HSE gives a neutral Si-site vacancy (VSi) (site 2 of 7) in ordered Si3.5Ge1.5C2 in P1, triclinic (28-atom cell, chemical potentials of the pure elements) (remark: doubtful: it includes the strain energy of another functional's geometry) a formation energy of 1.4 eV.